crystal	space group	system	functional	remark	result
N on O's site near the interface of amorphous HfO2 on amorphous InGaZn4O7	-	0.2 Å into the amorphous InGaZn4O7 from interface 2, at a site bonded to 2 Hf + 1 Zn	TASK	one site in one model; shallow levels aren't counted; includes a wider rearrangement of the stack; a more oxidized form may be more stable	stable charge state q at E$_{F}$ = E$_{V}$ (amorphous InGaZn$_{4}$O$_{7}$) 5 e; defect charge state with the Fermi level at the conduction band edge of amorphous InGaZn$_{4}$O$_{7}$ -1 e
corundum (aluminum(III) oxide)	-	Cr on the Al site, charge +2, spin 1/2, about C1 symmetry, nucleus: O with 3 Al at 1.88 to 2.02 Å and 1 Cr at 1.94 Å, 1.94 Å from the atom with the most spin	r2SCAN on HSE06 geometries	-	C$_{Q}$(¹⁷O) -3.19 MHz; N↑ − N↓ in the atom's Voronoi cell -0.003 electrons
Zr–O bond-breaking reaction of the ZrO$_{2}$ model cluster Zr(OH)$_{3}$-OZr(OH)$_{3}$ with HO$_{2}$⁻ (O–O bond retained) in water	-	1 M etchant, 3 more waters treated explicitly, bond from the metal to the incoming group forms first	r2SCAN-D4/SMD//B3LYP-D4	this method missed its lab check; includes the metal's uptake of water; the metal may hold too few waters; forms with a further bridge, which can be much lower, were left out	ΔG$_{TS4}$ relative to the sum of the isolated reactants (Zr-O scission, T = 25 °C) -103.0 kJ mol⁻¹; relative Gibbs energy of the post-reaction complex (25 °C, separated reactants as zero) -114.2 kJ mol⁻¹
the gas-phase oxidative addition Pt(acac)2 + N2H4 → Pt(acac)2(NH2)2	-	acac: acetylacetonate	transition-state theory with Eckart tunneling on ωB97M-V//ωB97X-D3(BJ)	this method missed its lab check on rates; spin-contaminated; may be far slower at low pressure	log10 k at 100 °C (high-pressure limit, k in cm³ molecule⁻¹ s⁻¹) -47.6; log10 k at 200 °C (high-pressure limit, k in cm³ molecule⁻¹ s⁻¹) -40.4; log10 k at 300 °C (high-pressure limit, k in cm³ molecule⁻¹ s⁻¹) -35.7; log10 k at 400 °C (high-pressure limit, k in cm³ molecule⁻¹ s⁻¹) -32.3
gas-phase addition Mo((CH3)3CN)2Cl2 + N2H4 → Mo((CH3)3CNH)((CH3)3CN)(NH2NH)Cl2	-	-	PBE0-D3(BJ)//ωB97X-D3(BJ)	not checked against measurements	reaction enthalpy ΔH$_{r}$ (298 K) -65.1 kJ mol⁻¹
the gas-phase reaction TiEt4 + H2S → TiEt3(SH) + C2H6	-	-	ωB97M(2)//PBE0-D3(BJ)	not checked against measurements; the barrier from the reactants' complex may be much higher	enthalpy of activation at 298 K (one step, relative to separated reactants) 24.8 kJ mol⁻¹
zircon-type hafnium(IV) silicate	-	complex of Y on the Hf site and P on the Si site, charge -2, atom: Y with 8 O at 2.22 to 2.39 Å, part of the defect	r²SCAN	-	net Bader charge on Y in the ground state 2.29 e
4H-SiC	P63mc	Si on C's site next to vanadium (V, which isn't a vacancy) on Si's site, 4H polytype, charge +3, Cs symmetry, local vibrational mode: the 2nd highest of 4, mostly of atoms other than the defect's Si, in a phonon gap	r²SCAN	its lab check passed, but had no case like this	wave number within the harmonic approximation 695 cm⁻¹
α-cristobalite SiO2(101) with 2.4 OSiMe3 and 2.4 OH per nm²	-	C atom (in a molecule with no bond to the surface; bonded to 3 H and C; one of 6 alike) of intact adsorbed W(NtBu)2(NMe2)2, coverage 0.61 per nm²	r2SCAN ΔSCF on r2SCAN+rVV10 geometries	its lab check passed, but had no case like this; one of several forms of this termination	BE(C 1s) relative to E$_{vac}$ of the surface prior to adsorption (single-line experimental calibration) 289.23 eV
a-HfO$_{2}$ with 6.7 surface OH sites per nm²	-	band of the Hf-Cl stretch of Cl bonded to Hf (mixed with the antisymmetric Hf-O stretch of OH bonded to two Hf; one mode per cell) at the reacting site after the step O-H* + HfCl4 → O-HfCl3* + HCl, 1.2 nm² per periodic cell	PBEsol	not checked against measurements; one small patch, and a learned potential made the glass; the product may have lower forms; less sure, as it couples to atoms that were held; rough, from few k-points	absolute IR intensity A per cell (E ∥ surface, both directions summed) 160 km/mol
freestanding anatase (I41/amd) TiO$_{2}$ (101) slab with 6 cation layers	-	2×1 cell, bare, 1 Ta on Ti sites and 1 N on O sites per 39 Å² cell, dopants in the outermost cation layer	one-shot HSE06 on r2SCAN+rVV10 orbitals and geometries	not checked against measurements; the k-mesh can miss a band edge	ionization energy of the surface near the dopants 8.00 eV; ionization energy (IE) on the side opposite the dopants 8.09 eV
the transition state of the gas-phase abstraction NbH3Cp2 + CH3 → NbH2Cp2 + CH4	-	doublet path	ωB97X-D3(BJ)	-	magnitude of ν$_{imag}$ 230 cm⁻¹; Hirshfeld charge of the first reactant fragment 0.02 e; net spin population on the first reactant fragment 0.17
RhCl$_{2}$* → RhCl* + Cl* on Al/Rh-terminated RhAl(110) with 6.9 preadsorbed Al(CH$_{3}$) per nm²	-	slab cell with a surface area of 1.01 nm²	rev-vdW-DF2	this method puts whole depositions too far uphill; an adsorbed state may be short-lived; only a state on top of the layer, and a chemisorbed one may have been missed; the layer rearranges into a higher form than its reference, and a lower one may exist	reaction energy relative to isolated adsorbed species, without coadsorbate interactions -4.71 eV
pristine Ta(110)	-	C atom (in C5H12AlO; bonded to 3 H and Al) of reacted AlMe2(OiPr) (split into C5H12AlO (on Ta) and H (on Ta)), surface coverage 0.81 nm⁻²	RPBE ΔSCF on r2SCAN+rVV10 geometries	its lab check passed, but had no case like this; other products may be lower; a charge-transfer final state, so the main line may lie higher	C 1s binding energy (referenced to the Fermi level, calibrated to one measured line) 283.81 eV
Si–H bond cleavage in SiF$_{3}$-H via acid hydrolysis with H$_{3}$O⁺ in water	-	explicit solvation by 3 further H2O, 1 mol dm⁻³ etchant, by an associative mechanism	LC-ωPBE-D3(BJ)/SMD//B3LYP-D4	this method missed its lab check; probably too high, as the hydronium must stay beside the bond	ΔG of the reactant complex vs. separated reactants (25 °C) 38.9 kJ mol⁻¹; Gibbs energy of the first transition state relative to the separated reactants (2 Si-O bonds form and H transfer, 25 °C) 90.6 kJ/mol; Gibbs energy of the addition intermediate at 25 °C measured from the isolated reactants 64.5 kJ mol⁻¹; G(TS2) − G(separated reactants) for the Si–H bond-breaking and H-transfer step at 25 °C 105.9 kJ mol⁻¹; relative Gibbs energy of the post-reaction complex (25 °C, separated reactants as zero) -35.7 kJ mol⁻¹
amorphous Ga-Zn-O with Ga:Zn = 1:2	-	O atom (bonded to 1 Ga and 2 Zn; 2.97 Å from the defect) at interstitial H (charge -1; as a hydroxyl; nearest metals Ga at 2.4 Å, Zn at 2.4 Å, Zn at 2.5 Å, Zn at 2.6 Å and Zn at 2.7 Å)	LAK on r2SCAN geometries	such values missed their lab check; a learned potential made the glass; metals trap two of the electrons, and in HSE06 such forms are almost never as stable as charge +1	¹⁷O C_Q 2.49 MHz